Computed values

compound, case, method, remark, most stable defect charge state with the Fermi energy at the amorphous InGa3Zn2O8 valence-band edge [e], "q(EF = E_CBM), a-InGa3Zn2O8 [e]"
"substitutional gallium (Ga_Hf) near the interface in an amorphous HfO2-on-InGa3Zn2O8 stack, both layers amorphous", "1.9 Å into the amorphous HfO2 from interface 1, at a site bonded to 6 O", r2SCAN meta-GGA, one site in one model; shallow levels aren't counted, 1, -1
nitrogen on the oxygen site with added hydrogen near the interface of a-Al2O3 on a-InGa3Zn2O8, 0.2 Å into the amorphous InGa3Zn2O8 from interface 1, HSE06 hybrid DFT, one site in one model; shallow levels aren't counted; the passivant doesn't stay bonded at the defect; includes a wider rearrangement of the stack; a more oxidized form may be more stable; its depth differs with its charge, 6, 0.00